Simulation summary

the second intermediate in the aqueous cleavage of the Si-Si bond of SiH(OH)-SiH2 in the ring SiH(OH)(SiH2)4 (a cluster model of amorphous silicon) by HF2⁻ (3 further explicit waters, etchant at 1 mol/L, associative path; at this point: with the bond broken and a new group on the center) was studied in B3LYP-D4/C-PCM, where its Si-Si bond distance (bond to the leaving group) equals 4.156 Å, its Si-F bond length (entering group) equals 1.640 Å and its angle between the newly formed bond and the leaving-group bond equals 159 degrees. Within B3LYP-D4/C-PCM, SiH2(OH)-Si(GeH3)3 dissolved in water (before any attack on the bond shown by the dash) is found to have a Si-Si bond distance (bond to the leaving group) of 2.341 Å. Within B3LYP-D4/C-PCM, the first transition state in the aqueous cleavage of the Si-Si bond of Si(OH)2F-SiH3 (a cluster model of silicon) by F⁻ (3 further explicit waters, etchant at 1 mol/L, associative path; at this point: Si-F forms) is found to have a Si-Si bond distance (bond to the leaving group) of 2.329 Å, a magnitude of the imaginary vibrational frequency of 106 cm^-1, a length of the partially formed Si-F bond of 2.364 Å and an angle between the incoming and leaving groups at the reaction center of 73 degrees. Within B3LYP-D4/C-PCM, the intermediate in the aqueous oxidation of the Si-Si bond of SiH(OSiH3)(SiH3)-SiH3 (a cluster model of silicon's native oxide) by HO2⁻ (3 further explicit waters, etchant at 1 mol/L, multistep oxidation; at this point: adduct) is found to have a Si-Si bond distance (bond to the leaving group) of 2.365 Å. Within B3LYP-D4/C-PCM, the first transition state in the aqueous oxidation of the Si-Si bond of SiH2(SiH3)-SiH3 (a cluster model of silicon) by HO2⁻ (3 further explicit waters, etchant at 1 mol/L, multistep oxidation; at this point: Si-O forms) is found to have a Si-Si bond distance (bond to the leaving group) of 2.338 Å and a magnitude of the imaginary vibrational frequency of 54 cm^-1. Within B3LYP-D4/C-PCM, the third transition state in the aqueous cleavage of the Si-Si bond of SiF-Si across the dimer of a nine-atom cage cut from Si(100) and capped with H (a cluster model of silicon) by OH⁻ (3 further explicit waters, etchant at 1 mol/L, associative path; at this point: H transfer) is found to have a Si-Si bond distance (bond to the leaving group) of 3.943 Å and a magnitude of the imaginary vibrational frequency of 969 cm^-1. Within B3LYP-D4/C-PCM, the second transition state in the aqueous oxidation of the Si-Si bond of SiH(GeH3)(SiH3)-SiH3 (a cluster model of SiGe) by H2O2 (3 further explicit waters, etchant at 1 mol/L, multistep oxidation; at this point: Si-O forms, Si-Si breaks, O-O breaks and H transfer) is found to have a Si-Si bond distance (bond to the leaving group) of 2.451 Å, a magnitude of the imaginary vibrational frequency of 507 cm^-1, a length of the partially formed Si-O bond of 2.567 Å and an angle between the incoming and leaving groups at the reaction center of 43 degrees. the second transition state in the aqueous cleavage of the Si-Si bond of Si(SiH3)2(OH)-SiH3 (a cluster model of silicon) by F⁻ (1 further explicit water, etchant at 1 mol/L, associative path; at this point: Si-Si breaks) was studied in B3LYP-D4/C-PCM, where its Si-Si bond distance (bond to the leaving group) equals 3.253 Å and its magnitude of the imaginary vibrational frequency equals 115 cm^-1. the third transition state in the aqueous cleavage of the Si-Si bond of SiH2(OH)-Si(SiH3)(GeH3)2 (a cluster model of SiGe) by HF (3 further explicit waters, etchant at 1 mol/L, associative path; at this point: H transfer) was studied in B3LYP-D4/C-PCM, where its Si-Si bond distance (bond to the leaving group) equals 4.802 Å and its magnitude of the imaginary vibrational frequency equals 662 cm^-1. Within B3LYP-D4/C-PCM, the transition state in the aqueous cleavage of the Si-Si bond of Si(SiH3)2(OH)-SiH3 (a cluster model of silicon) by acid hydrolysis with H3O⁺ (3 further explicit waters, etchant at 1 mol/L, direct path with no adduct; at this point: Si-O forms, Si-Si breaks and 3 H transfers) is found to have a Si-Si bond distance (bond to the leaving group) of 3.625 Å, a magnitude of the imaginary vibrational frequency of 43 cm^-1, a length of the partially formed Si-O bond of 1.691 Å and an angle between the incoming and leaving groups at the reaction center of 166 degrees. Within B3LYP-D4/C-PCM, the intermediate in the aqueous oxidation of the Si-Si bond of Si(OSiH3)(SiH3)2-SiH3 (a cluster model of silicon under its native oxide) by peracetic acid (3 further explicit waters, etchant at 1 mol/L, multistep oxidation; at this point: adduct) is found to have a Si-Si bond distance (bond to the leaving group) of 2.354 Å. Within B3LYP-D4/C-PCM, the second intermediate in the aqueous oxidation of the Si-Si bond of SiH2(OH)-SiH2PH2 (a cluster model of phosphorus-doped silicon) by H2O2 (3 further explicit waters, etchant at 1 mol/L, multistep oxidation; at this point: adduct) is found to have a Si-Si bond distance (bond to the leaving group) of 2.348 Å. the third transition state in the aqueous cleavage of the Si-Si bond of SiH2(OH)-Si(SiH3)2GeH3 (a cluster model of SiGe) by HF2⁻ (3 further explicit waters, etchant at 1 mol/L, associative path; at this point: Si-Si breaks and H transfer) was studied in B3LYP-D4/C-PCM, where its Si-Si bond distance (bond to the leaving group) equals 2.988 Å and its magnitude of the imaginary vibrational frequency equals 50 cm^-1. Within B3LYP-D4/C-PCM, the second transition state in the aqueous cleavage of the Si-Si bond of SiH(GeH3)2-SiH3 (a cluster model of SiGe) by OH⁻ (3 further explicit waters, etchant at 1 mol/L, associative path; at this point: Si-Si breaks) is found to have a Si-Si bond distance (bond to the leaving group) of 3.001 Å and a magnitude of the imaginary vibrational frequency of 117 cm^-1. Within B3LYP-D4/C-PCM, the third transition state in the aqueous cleavage of the Si-Si bond of Si(OH)F-Si on an edge of a ten-atom cage cut from silicon and capped with H, as on a (100) face (a cluster model of silicon) by HF2⁻ (3 further explicit waters, etchant at 1 mol/L, associative path; at this point: H transfer) is found to have a Si-Si bond distance (bond to the leaving group) of 4.131 Å and a magnitude of the imaginary vibrational frequency of 593 cm^-1. Within B3LYP-D4/C-PCM, the second transition state in the aqueous cleavage of the Si-Si bond of SiH2(OH)-Si(SiH3)3 (a cluster model of silicon) by water (3 further explicit waters, in pure water, direct path with no adduct; at this point: H transfer) is found to have a Si-Si bond distance (bond to the leaving group) of 4.480 Å and a magnitude of the imaginary vibrational frequency of 628 cm^-1. the first transition state in the aqueous oxidation of the Si-Si bond of Si(SiH3)(OH)2-SiH3 (a cluster model of silicon) by H2O2 with HCl (3 further explicit waters, etchant at 1 mol/L, its parts already together, multistep oxidation; at this point: Si-O forms and H transfer) was studied in B3LYP-D4/C-PCM, where its Si-Si bond distance (bond to the leaving group) equals 2.355 Å, its magnitude of the imaginary vibrational frequency equals 405 cm^-1, its length of the partially formed Si-O bond equals 1.915 Å and its angle between the incoming and leaving groups at the reaction center equals 91 degrees. Within B3LYP-D4/C-PCM, the third transition state in the aqueous cleavage of the Si-Si bond of Si(OH)-Si at a corner of a ten-atom cage cut from silicon and capped with H, as on a (111) face (a cluster model of silicon) by water (3 further explicit waters, in pure water, associative path; at this point: 2 H transfers) is found to have a Si-Si bond distance (bond to the leaving group) of 4.137 Å and a magnitude of the imaginary vibrational frequency of 889 cm^-1. the first intermediate in the aqueous cleavage of the Si-Si bond of Si(GeH3)2(OH)-SiH3 (a cluster model of SiGe) by F⁻ (3 further explicit waters, etchant at 1 mol/L, associative path; at this point: adduct) was studied in B3LYP-D4/C-PCM, where its Si-Si bond distance (bond to the leaving group) equals 2.350 Å, its Si-F bond length (entering group) equals 1.805 Å and its angle between the newly formed bond and the leaving-group bond equals 92 degrees. the third transition state in the aqueous cleavage of the Si-Si bond of SiH2(OH)-Si(SiH3)3 (a cluster model of silicon) by HF2⁻ (3 further explicit waters, etchant at 1 mol/L, associative path; at this point: H transfer) was studied in B3LYP-D4/C-PCM, where its Si-Si bond distance (bond to the leaving group) equals 4.112 Å and its magnitude of the imaginary vibrational frequency equals 1179 cm^-1. the intermediate in the aqueous oxidation of the Si-Si bond of SiH2(OH)-SiH2CH3 (a cluster model of carbon-doped silicon) by HO2⁻ (3 further explicit waters, etchant at 1 mol/L, multistep oxidation; at this point: adduct) was studied in B3LYP-D4/C-PCM, where its Si-Si bond distance (bond to the leaving group) equals 2.353 Å. the second transition state in the aqueous oxidation of the Si-Si bond of SiF2-Si on an edge of a ten-atom cage cut from silicon and capped with H, as on a (100) face (a cluster model of silicon) by H2O2 (3 further explicit waters, etchant at 1 mol/L, multistep oxidation; at this point: Si-O forms, Si-Si breaks, O-O breaks and H transfer) was studied in B3LYP-D4/C-PCM, where its Si-Si bond distance (bond to the leaving group) equals 2.477 Å and its magnitude of the imaginary vibrational frequency equals 255 cm^-1. the first transition state in the aqueous cleavage of the Si-Si bond of Si(SiH3)(OH)2-SiH3 (a cluster model of silicon) by F⁻ with NH4⁺ (3 further explicit waters, etchant at 1 mol/L, its parts already together, associative path; at this point: Si-F forms) was studied in B3LYP-D4/C-PCM, where its Si-Si bond distance (bond to the leaving group) equals 2.344 Å, its magnitude of the imaginary vibrational frequency equals 33 cm^-1, its length of the partially formed Si-F bond equals 2.459 Å and its angle between the incoming and leaving groups at the reaction center equals 74 degrees. Within B3LYP-D4/C-PCM, the first transition state in the aqueous cleavage of the Si-Si bond of SiH(GeH3)(SiH3)-SiH3 (a cluster model of SiGe) by OH⁻ (3 further explicit waters, etchant at 1 mol/L, associative path; at this point: Si-O forms) is found to have a Si-Si bond distance (bond to the leaving group) of 2.335 Å, a magnitude of the imaginary vibrational frequency of 105 cm^-1, a length of the partially formed Si-O bond of 2.382 Å and an angle between the incoming and leaving groups at the reaction center of 81 degrees.